compound & space group & system & theory & remark & substitution energy E_sub [eV] \\
\hline
tetragonal RhPt3Zn4 & P4/mmm, tetragonal & substitutional magnesium impurity at the zinc site (MgZn), 1 of 16 replaced & SOGGA & - & -0.37 \\
orthorhombic SrFe2NAs & Cmcm, orthorhombic & substitutional nickel impurity at the arsenic site (NiAs), 1 of 6 replaced & r²SCAN+rVV10 & doubtful: it includes the strain energy of another functional's geometry & -2.21 \\
LaIr2B2N & I4/mmm & S substituting for N, 1 in 5 & LDA & doubtful: it includes the strain energy of another functional's geometry & 1.27 \\
D022 VAl3 & I4/mmm & Bi substituting for Al (site 1 of 2), 1 in 27 & PBEsol & - & 2.91 \\
USbTe & P4/nmm & Re substituting for U, 1 in 8 & PBEsol & doubtful & 3.75 \\
monoclinic Mg2LaPt2 & P2/m, monoclinic & substitutional indium impurity at the magnesium site (InMg), 1 of 12 replaced & HSE06 & doubtful: it includes the strain energy of another functional's geometry & 0.09 \\
W3Si5C8 & Cm & Al substituting for Si (site 5 of 5), 1 in 10 & vdW-DF2 & doubtful: it includes the strain energy of another functional's geometry & -0.72 \\
tetragonal Pt3Cu2Al3 & P4mm, tetragonal & substitutional cadmium impurity at the copper site (CdCu) (next to 8 Al and 4 Pt), 1 of 8 replaced & PBEsol & - & 0.72 \\
monoclinic Sr3Pt4Ge2 & C2/m, monoclinic & substitutional lanthanum impurity at the strontium site (LaSr) (12-fold site), 1 of 9 replaced & r²SCAN+SOC & doubtful: it includes the strain energy of another functional's geometry & -0.77 \\
D022 NbPd3 & - & substitutional aluminum impurity at the palladium site (AlPd) (site 2 of 2), 1 of 27 replaced & HSE06 & - & -0.12 \\
A15 Nb3In & - & substitutional iron impurity at the niobium site (FeNb), 1 of 24 replaced & r2SCAN & - & 0.52 \\
rhombohedral Y3Zr3TaN8 & R-3m, rhombohedral & substitutional lead impurity at the zirconium site (PbZr), 1 of 12 replaced & HSE06 & - & 7.13 \\
tetragonal NbV2Ga2 & P4/mbm, tetragonal & substitutional titanium impurity at the vanadium site (Ti_V), 1 of 12 replaced & HSE06 & doubtful: it includes the strain energy of another functional's geometry & -0.39 \\
Cu2ZnSnSe4 & I-42m & Ge substituting for Se, 1 in 16 & PBEsol & - & 1.82 \\
tetragonal ScAg5 & P4/mmm, tetragonal & substitutional gold impurity at the silver site (AuAg) (next to 10 Ag), 1 of 20 replaced & PBEsol & - & -0.16 \\
Ag2GaSnSe4 & I-4 & Li substituting for Ag (site 1 of 2), 1 in 10 & r2SCAN & - & -2.01 \\
tetragonal Y2Rh5As2 & P4/mmm, tetragonal & substitutional nickel impurity at the rhodium site (NiRh) (14-fold site), 1 of 20 replaced & vdW-DF-C09 & doubtful: it includes the strain energy of another functional's geometry & 0.43 \\
akimotoite (MgSiO3) & - & substitutional rhenium impurity at the silicon site (ReSi), 1 of 8 replaced & HSE06 & - & 5.44 \\
hexagonal Hf4AuZnC2 & P-6m2, hexagonal & substitutional oxygen impurity at the carbon site (OC), 1 of 8 replaced & MACE-MPA-0 (machine-learned potential) & - & -2.82 \\
cubic Pd2Si & Fm-3m, cubic & substitutional arsenic impurity at the silicon site (AsSi), 1 of 8 replaced & PET-OMat-S (machine-learned potential) & - & 1.15 \\
trigonal Ag4Cu3Al & P3m1, trigonal & substitutional zinc impurity at the aluminum site (ZnAl), 1 of 4 replaced & PBEsol & - & 0.03 \\
β-ZnB4O7 & - & substitutional aluminum impurity at the boron site (AlB) (site 1 of 2), 1 of 16 replaced & PBEsol & doubtful: two programs disagree under PBEsol & -0.83 \\
tetragonal Hf2Zn2Ga & P4/mbm, tetragonal & substitutional mercury impurity at the gallium site (HgGa), 1 of 6 replaced & BEEF-vdW & - & 0.90 \\
monoclinic HfNb2Ti3C6 & C2/m, monoclinic & substitutional boron impurity at the carbon site (BC) (site 2 of 2), 1 of 18 replaced & r2SCAN & - & 0.74 \\
monoclinic LaYNi2Ge4 & C2, monoclinic & substitutional antimony impurity at the germanium site (SbGe) (site 1 of 4), 1 of 16 replaced & r2SCAN & - & 0.39 \\
tetragonal La2Ni2GeSi & P4mm, tetragonal & substitutional copper impurity at the silicon site (CuSi), 1 of 4 replaced & r²SCAN-L & doubtful: it includes the strain energy of another functional's geometry & 1.45 \\
TiSiC2 & P63mc & Sb substituting for Si, 1 in 8 & AM05 & doubtful: it includes the strain energy of another functional's geometry & 2.79 \\
MgLaNO & Pca21 & Bi substituting for Mg, 1 in 8 & HSE06 & - & 5.69 \\
CsCl-type FeSi & - & substitutional antimony impurity at the iron site (SbFe), 1 of 16 replaced & rSCAN & doubtful: it includes the strain energy of another functional's geometry & 8.02 \\
triclinic MgCd2Se3 & P1, triclinic & substitutional chlorine impurity at the selenium site (ClSe) (site 1 of 6), 1 of 12 replaced & SevenNet-0+D3(BJ) (machine-learned potential) & - & -0.73 \\
monoclinic YPdGe2 & P21/m, monoclinic & substitutional zirconium impurity at the yttrium site (ZrY), 1 of 8 replaced & r²SCAN+SOC & doubtful: it includes the strain energy of another functional's geometry & 1.29 \\
monoclinic SrPt4As6 & C2/c, monoclinic & substitutional tin impurity at the arsenic site (SnAs) (site 2 of 3), 1 of 24 replaced & PET-OMat-S+D3(BJ) (machine-learned potential) & - & 0.83 \\